{"compound": "pristine rhodium (111) substrate", "system": "surface Rh atom (bonded to 9 Rh, and to N of the adsorbate; 0.2 Å above the adsorbate-free surface's top heavy atom; one of 2 alike) beside intact adsorbed Sn(NMe2)4, θ = 1.01 nm⁻²", "method": "r2SCAN on r2SCAN+rVV10 geometries", "remark": "partly dissociated, with a bond stretched by over 18%; at best metastable, as a reacted form is lower", "Bader charge of Rh (ground state) [e]": 0.15, "Bader charge of Rh (with the core hole, counting its charge) [e]": 0.02}